Within r²SCAN, the (100) orthorhombic Li<sub>2</sub>SiO<sub>3</sub> surface [Cmc2<sub>1</sub>] is found to have a surface energy of 0.69 J/m2.
Within r²SCAN, the (100) surface of MgZrAl2 [P4/mmm] is found to have a surface energy of 1.50 J/m2.
Within r²SCAN, the (01-12) rhombohedral Ni<sub>12</sub>KB<sub>6</sub> surface [R-3m] (spin-paired calculation) is found to have a surface energy of 2.06 J/m2.
the (001) orthorhombic Rh<sub>2</sub>Si surface [Pnma] was studied in r²SCAN, where its surface energy equals 2.25 J/m2.